Crystal  Space group  Case  Theory  Remark  Result
HfTiC2  Pmmn, No. 59  -  DFT-r2SCAN  -  electron-phonon interaction constant lambda 0.224; electron mean free path at room temperature 18.84 nm
BaCuSn  Imm2, No. 44  -  DFT-r2SCAN  doubtful  electron-phonon interaction constant lambda 0.281; electron mean free path at room temperature 13.58 nm
Ti2NbGeSi5  C2, No. 5  -  DFT-r2SCAN  -  electron-phonon interaction constant lambda 0.265; electron mean free path at room temperature 13.80 nm
WRu  P-1  -  DFT-r2SCAN  -  electron-phonon interaction constant lambda 0.520; electron mean free path at room temperature 5.740 nm
Cu3Au-type HfPt3  -  -  DFT-r2SCAN  -  electron-phonon interaction constant lambda 0.034; electron mean free path at room temperature 116.5 nm
Nb3W5  C2, No. 5  -  DFT-r2SCAN  -  electron-phonon interaction constant lambda 0.221; electron mean free path at room temperature 19.18 nm
HfTi3C2N2  Pmmm, No. 47  -  DFT-r2SCAN  -  electron-phonon interaction constant lambda 0.464; electron mean free path at room temperature 6.527 nm
platinum silicide  Cmcm, No. 63  -  DFT-PBEsol  -  electron-phonon interaction constant lambda 0.210; electron mean free path at room temperature 17.90 nm
ScZr2N  Cmmm, No. 65  -  DFT-r2SCAN  -  electron-phonon interaction constant lambda 0.479; electron mean free path at room temperature 4.707 nm
Hf2InB2  Cmmm, No. 65  on the lattice of Ti2InB2  DFT-r2SCAN  -  electron-phonon interaction constant lambda 0.329; electron mean free path at room temperature 11.77 nm
Ti3V  Cmcm, No. 63  -  DFT-r2SCAN  doubtful  electron-phonon interaction constant lambda 1.003; electron mean free path at room temperature 1.202 nm
TaVSn  Imma, No. 74  -  DFT-r2SCAN  -  electron-phonon interaction constant lambda 0.486; electron mean free path at room temperature 3.503 nm
tungsten mononitride  Pm-3m, No. 221  -  DFT-r2SCAN  -  electron-phonon interaction constant lambda 0.562; electron mean free path at room temperature 6.463 nm
NbTiSi  Fmmm, No. 69  -  DFT-r2SCAN  -  electron-phonon interaction constant lambda 0.374; electron mean free path at room temperature 4.642 nm
WAl  P-1, No. 2  on the lattice of WPt  DFT-PBEsol  -  electron-phonon interaction constant lambda 0.442; electron mean free path at room temperature 8.337 nm
CuAl3  C2/c, No. 15  -  DFT-r2SCAN  -  electron-phonon interaction constant lambda 0.392; electron mean free path at room temperature 14.71 nm
Ir7Al  Fm-3m, No. 225  -  DFT-r2SCAN  -  electron-phonon interaction constant lambda 0.422; electron mean free path at room temperature 7.767 nm
ScW5  Cmmm, No. 65  -  DFT-r2SCAN  -  electron-phonon interaction constant lambda 0.489; electron mean free path at room temperature 9.664 nm
V5Pd  Cmmm, No. 65  -  DFT-r2SCAN  -  electron-phonon interaction constant lambda 0.477; electron mean free path at room temperature 4.071 nm
PdNiSi2  Pmn21, No. 31  on the lattice of CoNiSi2  DFT-PBEsol  -  electron-phonon interaction constant lambda 0.360; electron mean free path at room temperature 9.822 nm
Y2NiCu  Amm2, No. 38  on the lattice of La2NiCu  DFT-PBEsol  -  electron-phonon interaction constant lambda 0.327; electron mean free path at room temperature 5.515 nm
Ir2NiAgAl4  Cmmm  -  DFT-r2SCAN  -  electron-phonon interaction constant lambda 0.344; electron mean free path at room temperature 10.43 nm
Ti2Ta4N3  Cm, No. 8  -  DFT-r2SCAN  -  electron-phonon interaction constant lambda 0.288; electron mean free path at room temperature 7.403 nm
RhZnCu4  F-43m  on the lattice of RhAuCu4  DFT-PBEsol  -  electron-phonon interaction constant lambda 0.353; electron mean free path at room temperature 6.822 nm
MgRuIrAl  F-43m, No. 216  -  DFT-r2SCAN  -  electron-phonon interaction constant lambda 0.440; electron mean free path at room temperature 6.907 nm
NbW2TiC4  Cmm2  -  DFT-r2SCAN  -  electron-phonon interaction constant lambda 1.100; electron mean free path at room temperature 1.837 nm
MgLaCuZn  F-43m, No. 216  on the lattice of MgScCuZn  DFT-r2SCAN  -  electron-phonon interaction constant lambda 0.346; electron mean free path at room temperature 9.082 nm
MgYAuCu  F-43m, No. 216  -  DFT-PBEsol  doubtful: two programs disagree under PBEsol  electron-phonon interaction constant lambda 0.705
NbMo5  Cmmm, No. 65  on the lattice of VMo5  DFT-PBEsol  -  electron-phonon interaction constant lambda 0.304; electron mean free path at room temperature 16.17 nm
Mg2LaAg  F-43m, No. 216  -  DFT-r2SCAN  -  electron-phonon interaction constant lambda 0.254; electron mean free path at room temperature 7.507 nm
Ga3Al5  Cmmm  -  DFT-r2SCAN  -  electron-phonon interaction constant lambda 0.662; electron mean free path at room temperature 11.74 nm
TiPtAu2  Cmcm, No. 63  -  DFT-r2SCAN  -  electron-phonon interaction constant lambda 0.406; electron mean free path at room temperature 4.805 nm